Task: estimate the binary-encounter-Bethe (BEB) theory on Hartree-Fock orbitals with an ωB97M-V threshold result for gaseous SeO2Br (name: bromodioxoselenium) (remark: not checked against measurements; its ionization threshold is unsure).
Answer: peak value of the total electron ionisation cross-section Q_ion 8.85 Å² and electron ionization (EI) cross-section peak energy 82 eV

Q: What does HSE06 give for near-interfacial oxygen vacancy in the Al2O3/Al0.25Ga0.75N(0001) system (4.8 Å inside the a-Al2O3 layer, measured from interface 1 with the Ga-face (0001) of Al0.25Ga0.75N, site bonded to 3 Al atoms) (remark: one site in one model)?
A: The net magnetic moment (spin only) in charge state +1 is 1 Bohr magnetons, the nearest Al–Al spacing across the vacancy for q = +1 is 2.90 Å and the largest atomic Hirshfeld spin population, on Al, charge state +1 is 0.30 Bohr magnetons.

Task: estimate the r2SCAN+rVV10 result for the band of the Si-H stretch of SiH bonded to three C (one mode per cell) at the reacting site before the step Cl* + H* → HCl(g) (at two neighbouring top atoms (Si-Cl and Si-H)) on otherwise H-covered 4H-SiC(0001) (1.0 nm² cell).
Answer: average length of the stretching bonds 1.487 Å and interatomic force constant along the bond axis, from the Cartesian Hessian 16.0 eV/Å²

Task: estimate the RPBE//r2SCAN+rVV10 result for the reaction F(g) → F(surface) on F-covered Ge(100) at 7.8 F atoms/nm², starting from the clean p(2×2) buckled-dimer surface (1.28 nm² slab cell) (remark: r2SCAN+rVV10 missed its lab check on metals; a rebuilt layer, which a real surface needn't reach).
Answer: mean differential reaction energy over the range from zero to this coverage -4.18 eV

Q: What does HSE06 on r2SCAN geometries give for an O atom (bonded to 1 In, 1 Ga and 2 Zn; 3.10 Å from the defect) at an O vacancy holding one H (charge -1; as H on metal; the missing O was bonded to 2 In, 1 Ga and 1 Zn; nearest metals Zn at 1.7 Å, Ga at 1.7 Å, In at 2.0 Å, In at 2.3 Å and Zn at 3.2 Å) in amorphous InGaZnO4 quenched at 3 K/ps (remark: such values missed their lab check; a learned potential made the glass; it may ionize in a larger cell; metals trap two of the electrons, and in HSE06 such forms are almost never as stable as charge +1)?
A: The C_Q (e²qQ/h) of ¹⁷O is 3.26 MHz.

Q: What does LAK on r2SCAN geometries give for an In atom (neighbours O at 2.13, 2.17, 2.17, 2.22, 2.24 and 2.38 Å; nearest metal Zn at 2.80 Å; 3.72 Å from the defect) at an O vacancy holding one H (charge 0; as H on metal; the missing O was bonded to 3 In and 1 Zn; nearest metals Zn at 1.6 Å, In at 2.1 Å, In at 2.2 Å, In at 3.6 Å and In at 3.6 Å) in amorphous In-Ga-Zn oxide (In:Ga:Zn = 4:1:1) (remark: a learned potential made the glass; this form is never the stable one in HSE06)?
A: The atomic s spin population ρs in the PAW sphere is 0.002 electrons, the p spin population ρp inside the atom's PAW sphere is 0.002 electrons and the d-orbital spin population in the atom's PAW sphere is 0.001 electrons.

Q: What does r2SCAN+rVV10 give for NMe3 adsorbed on Mo(110), with half a layer of O in threefold hollows (2×1) (coverage 0.89 per nm², intact) (remark: not checked against measurements)?
A: The adsorption energy (negative if bound) is -1.07 eV.

Q: What does HSE06 on r2SCAN+rVV10 geometries give for polar orthorhombic (Pca21) ZrO2 with Zn on 9.38% of the cation sites and compensating vacancies on 4.69% of the O sites (stress-free, one quasi-random Zr29Zn3O61 cell) (remark: not checked against measurements)?
A: The calculated band gap (counting any defect levels) is 5.1 eV.

Task: estimate the r2SCAN result for an In atom (with a share of the trapped electrons; neighbours O at 2.21, 2.32 and 2.37 Å; H at 2.26 Å; nearest metal Ga at 3.14 Å; 2.02 Å from the defect) at an O vacancy holding one H (charge -1; as H on metal; the missing O was bonded to 1 In and 3 Ga; nearest metals In at 2.0 Å, Ga at 2.1 Å, Ga at 2.2 Å, Ga at 2.4 Å and Ga at 3.2 Å) in amorphous In-Ga oxide (In:Ga = 1:2) (remark: such values missed their lab check, which had only other elements; a learned potential made the glass; metals trap two of the electrons, and in HSE06 such forms are almost never as stable as charge +1).
Answer: C_Q (e²qQ/h) of ¹¹⁵In -260 MHz and η (EFG) 0.41

Q: What does r2SCAN give for wurtzite AlN co-doped with Mg (25% of cation sites) and V (12.5% of cation sites) (fully relaxed Al30Mg12V6N48 supercell, one special quasi-random structure) (remark: the gap is narrow, which makes responses unsure)?
A: The open-circuit longitudinal sound velocity along the c axis is 9.18 km s⁻¹.

Q: What does harmonic transition-state theory on RPBE//rev-vdW-DF2 give for scission of surface-bound CHCC into surface-bound CHC and a carbon adatom on the Al/Sc termination of Al3Sc(111) (remark: a much lower path may exist)?
A: The log10 of the forward rate coefficient in s⁻¹ at 200 °C is -3.3, the log10 of the forward rate coefficient in s⁻¹ at 300 °C is -0.5 and the log10 of the forward rate coefficient in s⁻¹ at 400 °C is 1.5.

Task: estimate the r2SCAN+rVV10 result for a shorted capacitor of tetragonal (P4mm) KNbO3 (001) between MoO2-ended SrMoO3(001) electrodes (17 cation planes thick, ending in KO, cubic perovskite SrMoO3 strained to fit the film, abrupt single-domain model) (remark: not checked against measurements).
Answer: out-of-plane strain εzz in the middle of the film (vs. bulk at the same in-plane lattice constants) -0.5 % and mean out-of-plane polar cation–anion off-centring in the bulk material 0.14 Å

Q: What does HSE06 give for W replacing Ga, plus added H, near the interface of an amorphous HfO2 layer on amorphous InGaZnO4 (2.8 Å deep in a-InGaZnO4, measured from interface 1) (remark: one site in one model)?
A: The net magnetic moment (spin only) in charge state +4 is 0.00 Bohr magnetons.

Task: estimate the PBEsol on rescaled r2SCAN geometries result for an unsupported nanowire of diameter 0.48 nm with its axis along [10-10], made of Os (P6_3/mmc) (6 atoms per unit cell) (remark: not checked against measurements).
Answer: excess energy with respect to bulk at 0 K 3.141 eV atom⁻¹ and (E − E_bulk)/A at 0 K (A the nominal surface area) 4.29 J/m²

Q: What does r2SCAN+rVV10//rev-vdW-DF2 give for the cleavage of CH3 from Si(CH3)3(OC(CH3)(CHC(CH3)(O))) to form Si(CH3)2(OC(CH3)(CHC(CH3)(O))) on Ru(0001) (reactant and both products adsorbed) (remark: not checked against measurements)?
A: The reaction energy at infinite separation of the adsorbed species is -0.86 eV.

Q: What does PBEsol ΔSCF on r2SCAN+rVV10 geometries give for a Ru atom (bonded to 10 C) of intact adsorbed RuCp2 on hydroxylated monoclinic HfO2(-111), with 2.3 terminal OH and 2.3 bridging OH per nm² (coverage 0.76 per nm²) (remark: its lab check passed, but had no case like this; its calibration, in a metal, may not carry over; less sure for a transition metal in a compound)?
A: The binding energy Eb of the ruthenium 3d5/2 level with respect to the vacuum level of the surface without adsorbates (calibrated to one measured line) is 285.36 eV.

Task: estimate the HSE06 result for the indium vacancy after H addition in the near-interface region of Al2O3 (amorphous) on In2O3(001) (bixbyite) (located in bixbyite-type In2O3 at a distance of 3.7 Å from interface 1) (remark: one site in one model; not checked against measurements).
Answer: reaction energy ΔE for passivation with a reservoir of H2 molecules and the Fermi level in the middle of the bixbyite In2O3 band gap (exothermic if ΔE < 0) -2.68 eV

Task: estimate the r2SCAN with a full core hole result for an O atom (neighbours In at 2.07 Å (which has 5 O), In at 2.07 Å (5 O), In at 2.08 Å (6 O)) in a-InGaZnO (In:Ga:Zn = 3:1:1) (melt-quench model no. 2, without defects, 1 eV smearing, energy calibration from the experimental ZnO peak position) (remark: not checked against measurements; a learned potential made the glass).
Answer: O K-edge absorption intensity at the top of peak 1 of 2 (as a cross section) 1.16 Mb and X-ray absorption cross-section σ at the 2nd of 2 O K-edge peaks 0.68 Mb

Q: What does PBEsol give for the Si-terminated fluorite CoSi2(111) / B20 CoSi(001) junction (bottom-to-top order, 5:3 surface-cell match, maximum strain 2.5%, 7° twist between close-packed rows of successive crystals) (remark: the same calculation in r2SCAN missed its lab check; an idealized interface)?
A: The adhesion energy of CoSi on CoSi2 is 2.88 J/m².

Q: What does B2GP-PLYP-D3(BJ)//ωB97X-D3(BJ) give for the gas-phase dissociative ionization e⁻ + Ta(OH)3 → Ta(OH)2⁺ + OH + 2 e⁻ (remark: not checked against measurements; a ground state's spin is unsure)?
A: The thermodynamic threshold (T = 0 K) is 12.27 eV.

Task: estimate the r2SCAN result for the Co(Al) defect in Al3Ti (I4/mmm) (Al site, Wyckoff position 4d, Al3Ti-type (D0_22)) (remark: it's magnetic in only some functionals).
Answer: relaxation volume V_rel calculated with a supercell of 256 lattice sites -4.4 Å3, d_min(defect–Al) 2.66 Å, Bader charge on the Co point-defect atom -1.20 e and Co defect site moment along the supercell's total magnetic moment 1.57 Bohr magnetons

Q: What does r2SCAN + Landauer transport give for the asymmetric 52.2° grain boundary (3 -4 0)/(2 -11 10) (Σ75) in CsCl-type OsAl (remark: this method missed its lab check on pure metals' clean boundaries)?
A: The ASR (area-specific resistance) is 1.32 fΩ m², the mean reflection coefficient for electrons is 64.3 % and the ballistic Landauer conductance per unit area is 0.4874 ×10¹⁵ S/m².

Task: estimate the HSE06-D3(BJ)//r2SCAN+rVV10 result for the reaction [C8H17S]* + Mo(CO)6 → [C8H17S]Mo(CO)5* + CO at a full inhibitor layer of 1-octanethiol (bound by OctSH + OH* → C8H17S* + H2O; 4.5 per nm²), less one molecule per cell, on OH-terminated amorphous Al2O3 (7.2 OH nm⁻²) (in-plane cell area 1.11 nm²) (remark: not checked against measurements; one patch of a glass that a learned potential made; the slab has a lower form).
Answer: ΔE_rxn (separated reactants → adsorbed products) 0.69 eV and reaction energy between isolated reactants and isolated products 0.84 eV

Q: What does harmonic transition-state theory on r2SCAN+rVV10//rev-vdW-DF2 give for the reaction C2H2* → CHC* + H* on Al/Ni-terminated NiAl(110) precovered with 12.8 Al per nm² (0.94 nm² cell) (remark: the same calculation in rev-vdW-DF2 missed its lab check on clean surfaces' barriers; the barrier may be too high, as the path starts above the reactants' lowest state)?
A: The log10 of the forward rate coefficient in s⁻¹ at 200 °C is -2.7, the log10 of the forward rate coefficient in s⁻¹ at 300 °C is 0.1, the log10 of the forward rate coefficient in s⁻¹ at 400 °C is 2.1 and the log10 of the fraction of gas-phase collisions with the surface that lead to reaction at 300 °C is 0.0.